DFT-PBEsol predicts that LaRu2Ga2C (space group P4/mmm, No. 123) has an incompressibility of 166 GPa.
MACE-MPA-0 (machine-learned potential) predicts that ZrV2C2 (space group R-3m, No. 166) has an atomic volume of 12 Å3/atom.
PET-MAD-S 1.6 (machine-learned potential) predicts that ordered InSi0.25Ge0.75P (space group Cm, No. 8) has a formation energy of -0.2 eV/atom.
DFT (r2SCAN) predicts that Mg2CdC3N6 (space group C2/m, No. 12) has an atomic volume of 12 Å3/atom.
DFT-PBEsol predicts that CaBeSe2 (space group Cm, No. 8) has a formation energy of -1.2 eV/atom.
DFT-PBEsol predicts that PbSc2HfO6 (space group R3, No. 146) (remark: without LO-TO splitting) has a highest phonon wavenumber at q = 0 (without LO–TO splitting) of 661 cm⁻¹.
DFT (r2SCAN) gives ordered Hf0.5Zr0.5WGe (space group I4mm, No. 107) an atomic volume of 18 Å3/atom.
DFT-PBEsol gives TiSi3O8 (space group P2/m, No. 10) (remark: without LO-TO splitting) a highest phonon wavenumber at q = 0 (without LO–TO splitting) of 927 cm⁻¹.
hybrid DFT (HSE06) gives InGa3P2Sb2 (space group P3m1) an atomic volume of 26 Å3/atom.
DFT-PBEsol predicts that NbRuIr (space group P6_3/mmc, No. 194) has an in-plane ρ0 × λ (⊥ c) of 14.16 10⁻¹⁶ Ω m², an out-of-plane (c-axis) ρλ product of 11.92 10⁻¹⁶ Ω m², a Poisson's ratio (Voigt–Reuss–Hill average) of 0.343, a polycrystalline longitudinal sound velocity of 5.472 km s⁻¹, a transverse wave speed cT in a polycrystalline solid of 2.677 km s⁻¹ and a ΘD (elastic) of 362.2 K.
rev-vdW-DF2 gives CsAgC2 (space group P4/mmm, No. 123) a computed lowest direct band-gap energy E_dir of 2.398 eV.
HSEsol predicts that Ga2AlP2Sb (space group P3m1, No. 156) (at p = 1.5 GPa) has a computed band gap of 0.5 eV.